{"compound": "monoclinic hafnium dioxide", "space_group": "P2₁/c, no. 14", "system": "H interstitial complexed with La replacing Hf, charge +1, spin 1/2, about C1 symmetry, nucleus: Hf with 7 O at 2.02 to 2.47 Å, 2.05 Å from the atom with the most spin", "method": "HSE", "remark": "the isotropic part lacks core polarization", "smallest-magnitude principal value of the ¹⁷⁷Hf hyperfine tensor [MHz]": -21.1, "¹⁷⁷Hf principal hyperfine coupling constant (middle by magnitude) [MHz]": -22.0, "largest-magnitude principal value of the ¹⁷⁷Hf hyperfine tensor [MHz]": -24.5}